| compound | symmetry | method | remark | result |
|---|---|---|---|---|
| orthorhombic intermetallic Ba₃Ag₉Zn₂ | No. 71 | r²SCAN | - | R(450 nm) 61 %; R(550 nm) 63 %; R(633 nm) 66 %; R(650 nm) 66 % |
| monoclinic intermetallic Mg₃Ag₄Zn₂ | No. 12 | r²SCAN | - | perceptual lightness L* 78; redness (a*) 0.00; CIE 1976 b* coordinate -9; C*ab 9 |
| orthorhombic ScSe₅ (scandium selenide) | No. 63 | r2SCAN+rVV10 | - | bulk modulus 29 GPa |
| monoclinic Cu1 Na4 O6 Te1 | No. 15 | HSE | - | calculated band gap 3.72 eV |
| triclinic C₂₇H₄₁NO₈S | No. 1 | r2SCAN+rVV10 shifted to the HSE06 gap | - | 589 nm refractive index along an indicatrix axis inclined at 53° to a 1.58; refractive index at 35° from [001] at a wavelength of 589 nm 1.69; principal refractive index at 589 nm (43° from b) 1.76 |
| rhombohedral Rb₃CeY₃Se₈ (rubidium cerium yttrium selenide) | No. 166 | r2SCAN+rVV10 | - | Bader volume averaged over Rb sites 28.9 Å³; Bader volume averaged over Ce sites 19.4 Å³; Bader volume averaged over Y sites 15.3 Å³; Bader volume averaged over Se sites 39.3 Å³ |
| triclinic F10 Sb1 V1 | No. 2 | r2SCAN+rVV10 | - | C24 0.5 GPa; C25 0.3 GPa; C26 1.5 GPa; C34 2.8 GPa; C35 -0.3 GPa; C36 -0.4 GPa |
| rhombohedral Sr₄AgF₁₀ (strontium silver fluoride) | No. 166 | r²SCAN | - | hole effective mass mh* in the (001) plane 3.4 m_e |
| hexagonal Cl1 Eu1 H1 O1 | No. 186 | r²SCAN | - | hole effective mass mh* in the (001) plane 18 m_e |
| monoclinic Na₃Ce₂SmS₆ (sodium cerium samarium sulfide) | No. 12 | r2SCAN shifted to the HSE06 gap | 4f levels left out | direct absorption onset at α = 1 μm⁻¹ 2.92 eV; calculated optical absorption onset relative to Eg 0.06 eV; direct absorption onset at α = 10 μm⁻¹ 5.37 eV; α_direct at λ = 589 nm 0.00 per μm; maximum theoretical PV efficiency for a 0.5-micrometer-thick absorber (direct absorption only) 4.9 % |
| orthorhombic RbInMo₂O₈ (rubidium indium molybdenum oxide) | No. 62 | r²SCAN | - | In quadrupolar coupling magnitude 24.3 MHz; In NQR frequency ν_NQR (highest line) 3.77 MHz |
| orthorhombic F2 Mn3 O4 Si1 | No. 62 | r2SCAN+U | - | G 42.4 GPa; Young's modulus of elasticity 114 GPa; Poisson's ratio σ 0.34; ρ 4.05 g/cm3; bulk modulus 117 GPa; universal anisotropy index A^U 0.16 |
| SrAu5Al | I-4m2 | r²SCAN | - | Drude plasma frequency 4.46 eV; vF,rms 6.84 ×10⁵ m/s; ρ0λ product 19.8 ×10⁻¹⁶ Ω m²; ħω_p,min 4.43 eV; ħω_p (max) 4.53 eV; best-axis ρλ 19.8 ×10⁻¹⁶ Ω m² |
| tetragonal intermetallic MnCo₈ | No. 139 | r²SCAN | - | Fermi-level density of states 0.59 per eV per atom |
| Zr4ZnGa | I422 | r²SCAN | - | R(450 nm) 59 %; R(550 nm) 58 %; R(633 nm) 56 %; R(650 nm) 56 % |
| cubic intermetallic ZrTiCo₄ | No. 216 | r²SCAN | - | Vzz(Zr) 0.00 ×10²¹ V/m²; Vzz(Ti) 0.00 ×10²¹ V/m²; Vzz(Co) -4.70 ×10²¹ V/m²; asymmetry parameter of the electric field gradient at Co 0.00; Co quadrupolar coupling magnitude 47.7 MHz; Co NQR frequency ν_NQR (highest line) 10.2 MHz |
| tetragonal Ba1 Cu4 P2 Sb1 | No. 123 | r²SCAN | - | ε″ (interband, 0.5 eV) 42; ε″ (interband, 0.75 eV) 26; ε″ (interband, 1 eV) 18; ε″ (interband, 1.25 eV) 14; ε″ (interband, 1.5 eV) 10; ε″ (interband, 2 eV) 8.2 |
| orthorhombic K₂NiCrSe₄ (potassium nickel chromium selenide) | No. 70 | r2SCAN+rVV10 | - | calculated band gap 0.00 eV |
| trigonal At1 Ga1 Ni1 O6 | No. 163 | r2SCAN+U | - | calculated smallest direct band-gap energy Eg,dir 1.07 eV; calculated electronic band gap Eg with SOC included 0.77 eV |
| monoclinic BaRhSb (barium rhodium antimonide) | No. 14 | r2SCAN+rVV10 | - | Fermi-level density of states 0.25 per eV per atom |
| rhombohedral TaNb₂VTe₈ (tantalum niobium vanadium telluride) | No. 160 | r2SCAN+rVV10 | - | slope of ln(magnetic moment) vs. ln(volume) 1.54; bulk modulus 28.9 GPa |
| monoclinic Ag1 O6 Si1 Te1 | No. 15 | r²SCAN | - | ΔEf -1.42 eV per atom |
| La3CoAg | C2/m | r²SCAN | - | ρλ along the worst axis 37.8 ×10⁻¹⁶ Ω m² |
| monoclinic intermetallic Y₄GaAl | No. 15 | r²SCAN | - | mean atoms-in-molecules (AIM) charge on Y 1.16 e; mean atoms-in-molecules (AIM) charge on Ga -2.17 e; mean atoms-in-molecules (AIM) charge on Al -2.48 e |